r2SCAN+U gives Ti₈O₁₃ (R3̄, no. 148) a bulk modulus of 162 GPa.

r2SCAN meta-GGA predicts that Cu₂Re₃N₆ (P6₃/mcm, no. 193) has a net magnetic moment μ of 0.00 μB per atom.